DFT results

Compound	Space group	Theory	Remark	Result
MoSeCl3	C2/c	r2SCAN+U+rVV10	-	Mo-projected mean phonon frequency 194 cm⁻¹; Se-projected mean phonon frequency 158 cm⁻¹; Cl-projected mean phonon frequency 193 cm⁻¹
HfGeTe	P4/nmm	r2SCAN + spin-orbit coupling	The undoped crystal's own electrons and holes change the coefficient by 10 μV/K or more up to 10²¹ per cm³ at 300 K, up to 10²¹ at 600 K and up to 10²¹ at 900 K, and the second set's often at heavier doping and lower temperature too. Those values, of which some even have their sign reversed, hang on the overlap, and on giving electrons and holes the same relaxation time. r2SCAN can close a real gap. HSE06 gives these bands no gap	electrical conductivity per relaxation time σ/τ of the undoped material at 300 K 250 ×10¹⁸ per Ω m s; electrical conductivity per relaxation time σ/τ of the undoped material at 600 K 250 ×10¹⁸ per Ω m s; electrical conductivity per relaxation time σ/τ of the undoped material at 900 K 240 ×10¹⁸ per Ω m s
ordered CdSe0.5S0.5	P-4m2	r2SCAN+rVV10	-	ΔE_f -0.75 eV/atom
TiW7	Im-3m	r2SCAN	-	mean linear expansion coefficient α at 1000 K 5.1 10⁻⁶/K; mean linear expansion coefficient α at 1300 K 5.2 10⁻⁶/K